Computed values

Crystal, System, Theory, Remark, "Number of contacts from film O to electrode Si, normalized by interface area [per nm²]", Length of the shortest contact between oxygen in the film and silicon in the electrode [Å], Average O(film)–Si(electrode) bond length [Å], "Number of contacts from film Zr to electrode Si, normalized by interface area [per nm²]", Length of the shortest contact between zirconium in the film and silicon in the electrode [Å], Average Zr(film)–Si(electrode) bond length [Å]
Pca2_1 Hf₀.₅Zr₀.₅O₂(001) ferroelectric capacitor with Si-terminated CoSi₂(001) electrodes under short-circuit boundary conditions, "8 cation planes thick, ordered alloy, fluorite-type CoSi2 strained to fit the film, abrupt single-domain model, polarization counted from cubic fluorite, with 1/2 H added for each outermost cation at its top interface, polarized toward the top interface, at the interface that the polarization points away from", r2SCAN+rVV10, not checked against measurements; the electrode is strained by up to 5.1%, 7.6, 1.68, 1.68, 11.4, 3.13, 3.30